Computed values

- La2Au12Al7 (space group P-6): r2SCAN meta-GGA 5d-projected local density of states at the Fermi level per eV per lanthanum atom 0.88, 4f-projected local density of states at the Fermi level per eV per lanthanum atom 0.096, 5d-projected local density of states at the Fermi level per eV per gold atom 0.091, 3p-projected local density of states at the Fermi level per eV per aluminum atom 0.44
- Na3Tm2YO6 (space group C2/m, monoclinic): r2SCAN meta-GGA ΔH_f -3.1 eV/atom
- Pt3Si (space group P4/mbm): r2SCAN meta-GGA principal EFG component V_zz at the Si site 4.77 ×10²¹ V/m², Si-site field-gradient asymmetry parameter 0.48
- Ba2Ni2Cu (space group Immm, orthorhombic): r2SCAN meta-GGA reflectivity at 450 nm 50 %, reflectivity at 550 nm 50 %, reflectivity at 633 nm 52 %, reflectivity at 650 nm 52 %
- NiTeS2 (space group R-3m, rhombohedral): r2SCAN meta-GGA electronic density of states at the Fermi level N(E_F) 0.47 per eV per atom
- RbRhNpSe3 (space group P21/m): r²SCAN+rVV10 mean atoms-in-molecules (AIM) charge on Rb 0.81 e, mean atoms-in-molecules (AIM) charge on Rh 0.05 e, mean atoms-in-molecules (AIM) charge on Np 1.79 e, mean atoms-in-molecules (AIM) charge on Se -0.88 e
- ScHf2Fe4Si4 (space group C2/m, monoclinic): r2SCAN meta-GGA net magnetic moment μ 0.0 Bohr magnetons per atom
- RbZn3(CO3)4 (space group R32, rhombohedral): r2SCAN meta-GGA maximum ρλ over the transport axes 99.5 ×10⁻¹⁶ Ω m², transport spin polarization P_t -100 %